With r²SCAN+rVV10, we obtain for C20H18OS in P21 a n(C 2p) per atom summed over filled states of 2.8, a centroid of the occupied C 2p PDOS (E$_{VBM}$ = 0) of -4.49 eV, a n(H 1s) per atom summed over filled states of 0.7, a centroid of the occupied H 1s PDOS (E$_{VBM}$ = 0) of -5.35 eV, a n(O 2p) per atom summed over filled states of 4.6 and a centroid of the occupied O 2p PDOS (E$_{VBM}$ = 0) of -3.26 eV. With r2SCAN, we obtain for CdAl$_2$SeS$_3$ in P1, no. 1 a n(Cd 4d) per atom summed over filled states of 10, a centroid of the occupied Cd 4d PDOS (E$_{VBM}$ = 0) of -7.45 eV, a n(Al 3p) per atom summed over filled states of 1.6, a n(Se 4p) per atom summed over filled states of 4.8, a centroid of the occupied Se 4p PDOS (E$_{VBM}$ = 0) of -1.56 eV and a n(S 3p) per atom summed over filled states of 4.9. With r²SCAN+rVV10, we obtain for Ca$_4$Sb$_3$ in Pbam, no. 55 a n(Sb 5s) per atom summed over filled states of 1.8, a centroid of the occupied Sb 5s PDOS (E$_{VBM}$ = 0) of -8.54 eV, a n(Sb 5p) per atom summed over filled states of 4.8 and a centroid of the occupied Sb 5p PDOS (E$_{VBM}$ = 0) of -1.72 eV. Calculations on BaEu$_2$PtO$_5$ in P-4b2, no. 117 with r2SCAN yield a n(Pt 5d) per atom summed over filled states of 8.2, an occupied Pt 5d band centre relative to E$_F$ of -2.99 eV, a n(O 2p) per atom summed over filled states of 4.9 and an occupied O 2p band centre relative to E$_F$ of -3.11 eV.